## Y₆ZnTe₃S₂ in C2/m, neutral tellurium antisite on the yttrium site (Te(Y)) (site 2 of 2), 36-site supercell
DFT-r2SCAN results
mean outward NN displacement Δr around the defect: 0.215 Å
largest displacement of a host atom: 0.584 Å

## Mg₂GeO₄ in Fddd
DFT-r2SCAN results
average electron effective mass: 0.35 mₑ

## Mg2NiAl3 in P63/mmc, Ca substituting for Mg, 8.33% Ca
DFT-HSE06 results
average DOS within approximately ±0.4 eV of the Fermi level: 0.249 states/eV per atom

## CuGaW₂O₈ in C2/c, neutral oxygen vacancy defect (Vac(O)) (next to 1 Ga and 1 W), 48-site supercell
SOGGA results
calculated largest Eg near the Fermi energy: 0.597 eV
calculated energy separation between the highest filled and lowest empty states: 0.597 eV

## IrNi₃B₂, film, in (100) orientation,, parent-cubic {111} orientation, with a thickness of about 11 Å
DFT-PBEsol results
average DOS within approximately ±0.2 eV of the Fermi level: 0.532 states/eV per atom

## CdZn4SeTe4 in Imm2, (100) surface, 6.4 Å film
BEEF-vdW results
valence band maximum below the vacuum level: 5.57 eV

## Ti3GeO8 in P-4m2, neutral Ge vacancy, 48-atom cell, from the pure elements
DFT-HSE06 results
remark: doubtful: it includes the strain energy of another functional's geometry
formation energy: 12.09 eV

## (1 1 0) Ir₅Co₄ surface in I4/mmm, 11.0 Å slab
r2SCAN+rVV10 results
remark: not the ground state
total magnetic moment per atom: 1.12 μB per atom

## chalcopyrite-type ZnSiP₂
DFT-HSE06 results
calculated largest Eg near the Fermi energy: 2.008 eV
calculated energy separation between the highest filled and lowest empty states: 2.008 eV
experimental value: band gap = 2.07 eV (chalcopyrite)

## (1 1 0) RhCo surface in I4₁/amd, 7.7 Å slab
DFT-r2SCAN results
total magnetic moment per atom: 1.58 μB per atom

## (1 0 0) NaAlI₄ surface in I-4, 10.7 Å slab
HISS+SOC results
remark: doubtful: it includes the strain energy of another functional's geometry
γ_surf: 0.02 J/m²

## Mg3S2Se in Cc
r2SCAN+D3(BJ) results
calculated largest Eg near the Fermi energy: 3.742 eV
calculated energy separation between the highest filled and lowest empty states: 3.742 eV